Formula, Case, Method, Remark, Result
"thermal ALD of RhSi on Si-terminated MnP-type RhSi(011) (axes b < a < c) from Rh(acac)3, then SiH4, then H2", "doses: 10 Pa for 2 s then 100 Pa for 10 s then 100 Pa for 10 s, with 5 s purges, acac: acetylacetonate", a mean-field microkinetic model on rev-vdW-DF2 (worse than guessing on published processes), "this model missed its lab check; growth from the precursor alone may be false; the model has no sink for the precursor's carbon, so any that stays limits growth; no growth of RhSi, with solid SiO2 favoured; that may be false, as this functional puts deposition too far uphill; not yet steady", net Rh atom uptake per ALD cycle at 200 °C 0.00 atoms/nm²; net Si atom uptake per ALD cycle at 200 °C 0.00 atoms/nm²
"Rh growth on Rh(111) by thermal ALD, half-cycle A: RhH(CO)₄, half-cycle B: CH₃CH₂OH", "doses: 10 Pa for 2 s then 100 Pa for 10 s, with 5 s purges", a mean-field microkinetic model on r2SCAN+rVV10//rev-vdW-DF2 (worse than guessing on published processes), "this model missed its lab check; the model has no sink for the precursor's carbon, so any that stays limits growth; the slab's lower magnetic state isn't used; unlimited, CVD-like growth from an endless supply of gas, with solid C favoured", net Rh atom uptake per ALD cycle at 100 °C 1.5 atoms/nm²; net Rh atom uptake per ALD cycle at 200 °C 630 atoms/nm²; net Rh atom uptake per ALD cycle at 300 °C 73000 atoms/nm²; net Rh atom uptake per ALD cycle at 400 °C 140000 atoms/nm²